Calculated properties

When Ti4Nb4SeS3 in I4mm, no. 107 is calculated with r2SCAN+SOC (remark: doubtful: it includes the strain energy of another functional's geometry), the formation energy referenced to the P4/nmm phases of TiNbSe and TiNbS is 2.439 meV atom⁻¹.

We ran r2SCAN+rVV10 on GeSi3 in P2/m (-1% biaxial strain in the (010) plane) and found that its volume is 20.3 A^3/atom.

We ran MS-PBEl on Zr2Zn in C2/m, no. 12 (using the Zr2Au cell parameters) and found that its electronic density of states near the Fermi level (within about 0.4 eV) is 0.884 states/eV per atom.

We ran PBEsol on RuIr7 in Fm-3m (remark: without LO-TO splitting) and found that its highest Γ-point phonon frequency is 209 cm^-1.

We ran r2SCAN+D3(BJ)-ATM on LaZrNbO6 in P312, no. 149 (remark: without LO-TO splitting) and found that its highest Γ-point phonon frequency is 723 cm^-1.

We ran AM05 on SrAuAs in P63/mmc (remark: doubtful: it includes the strain energy of another functional's geometry) and found that its ΔEf is -0.90 eV/atom.

We ran r2SCAN on RbScCdBr6 in P312, no. 149 and found that its lowest zone-centre optic mode frequency (negative when imaginary) is 34.59 cm^-1, its mean electronic dielectric constant ε∞ is 3.064, its mean long-wavelength refractive index is 1.751 and its Δn (ne − no) is -0.161.

When InAl3N3P in P3m1, no. 156 is calculated with r2SCAN (remark: without LO-TO splitting), the highest Γ-point phonon frequency is 738 cm^-1.